Calculated properties

AlClF2 on the Al-terminated (100) surface of NiAl / rev-vdW-DF2 (remark: this method missed its lab check on binding energies) / harmonic ΔG_ads at 200 °C, 10 Pa -1.42 eV / harmonic ΔG_ads at 300 °C, 10 Pa -1.16 eV / harmonic ΔG_ads at 400 °C, 10 Pa -0.90 eV